Computed values

When NbCrAlC (P-6m2) (+2.4% biaxial strain parallel to (11-20)) is calculated with GGA-PBEsol, the atomic volume is 13 Å³ per atom. When BiSbO2Te2 (Cmmm) (P = 6 GPa) is calculated with r²SCAN, the atomic volume is 22 Å³ per atom. When Sn2CdTe3 (P-3m1) is calculated with GGA-PBEsol, the atomic volume is 30 Å³ per atom. We ran SevenNet-0 (machine-learned potential) on Sr2SiN2Cl2 (C2/m) and found that its shear modulus (VRH average) is 16.27 GPa, its isotropic Young's modulus in the Voigt–Reuss–Hill (VRH) scheme is 43.01 GPa, its polycrystalline Poisson's ratio ν (Hill average) is 0.322, its polycrystalline P-wave velocity is 4.462 km/s, its speed of sound (shear waves, polycrystal) is 2.287 km/s and its Debye characteristic temperature from elastic data is 268.0 K. When Rh2NiAgAl12 (I4/mmm) (at 4 GPa) is calculated with r²SCAN, the atomic volume is 14 Å³ per atom. We ran GFN1-xTB (tight binding) on SnSiGe2 (R3m) (uniaxial [0001] strain of +1.6%) and found that its atomic volume is 26 Å³ per atom. When Sr2PbZrO6 (Fm-3m) is calculated with GGA-PBEsol, the electron effective mass m* is 0.38 mₑ. When V2TaNbO8 (C222) (-3% biaxial strain in the (001) plane) is calculated with SevenNet-0 (machine-learned potential), the E_strain is 10.65 meV atom⁻¹ and the average in-plane stress (σxx + σyy)/2 (tensile > 0) is -4.380 GPa. When WGeSi (I4mm) (+1.5% biaxial strain parallel to (100)) is calculated with PBE+SOC, the near-Fermi-level density of states (DOS, window half-width ≈ 0.2 eV) is 0.200 states/eV per atom and the ⟨vF⟩ is 4.509 10⁵ m/s. When Al3GaN4 (Pm-3m) (+2.25% biaxial strain parallel to (001)) is calculated with GGA-PBEsol (remark: without LO-TO splitting), the highest optical phonon frequency at Γ is 701 cm-1. When Bi2RuFeO6 (R3) ((0001) in-plane biaxial strain of -3.6%, no out-of-plane cell relaxation) is calculated with MACE-MPA-0 (machine-learned potential), the E_strain is 34.85 meV atom⁻¹ and the average in-plane stress (σxx + σyy)/2 (tensile > 0) is -13.51 GPa. When KLaTi2O6 (P4/mmm) (+3% biaxial strain parallel to (100)) is calculated with LDA, the lattice constant c is 7.980 angstrom, the volumetric mass density is 5.127 g/cm3, the average nearest-neighbor distance is 2.097 angstrom, the shortest K–X distance (X in the first shell) is 2.741 angstrom, the distance from potassium to the furthest atom in its first coordination sphere is 2.937 angstrom and the (100) out-of-plane strain is -1.797 %. When Ti2Nb3CN4 (Immm) ((010) in-plane biaxial strain of +2.4%, no out-of-plane cell relaxation) is calculated with optB88-vdW, the near-Fermi-level density of states (DOS, window half-width ≈ 0.2 eV) is 0.440 states/eV per atom. We ran LDA on TaNbO5 (Pm) (+1% biaxial strain parallel to (010)) (remark: doubtful) and found that its hole effective mass (harmonic mean over directions) is 2.138 mₑ. We ran GGA-PBE on NbV6Ru6B8 (P6/m) and found that its net magnetization is 0.0 μB/atom. We ran LDA on PtPdSi (F-43m) (uniaxial [001] strain of -1.5%) and found that its atomic volume is 15 Å³ per atom. We ran GGA-PBE on La2YLuO6 (P3m1) (at 1.5 GPa) and found that its lattice parameter a is 3.785 angstrom, its lattice constant c is 11.86 angstrom, its volumetric mass density is 7.200 g/cm3, its average nearest-neighbor distance is 2.330 angstrom, its shortest Lu–X distance (X in the first shell) is 2.194 angstrom and its distance from lutetium to the furthest atom in its first coordination sphere is 2.236 angstrom. When Zr4Ru2N (Fd-3m) is calculated with LAK, the atomic volume is 18 Å³ per atom. We ran PET-MAD-S 1.6 (machine-learned potential) on HfNb2CN2 (Imm2) (-1.2% uniaxial strain along [010]) and found that its atomic volume is 11 Å³ per atom. We ran GGA-PBEsol on Hf2ZrO6 (Immm) and found that its ΔEf is -3.5 eV/atom. We ran GGA-PBE on Ti2N (R-3m) and found that its lowest optical phonon frequency at Γ (imaginary shown as negative) is 222.9 cm-1. When In3GaAsSb3 (Pmm2) is calculated with r²SCAN, the distance from antimony to the furthest atom in its first coordination sphere is 2.814 angstrom. When BaCuF4 (Cmc21) (+1.5% biaxial strain parallel to (001)) is calculated with GGA-PBE, the net magnetization is 0.2 μB/atom. We ran GGA-PBEsol on Ge4S4SeTe3 (R3m) and found that its calculated electronic band gap is 0.0 eV.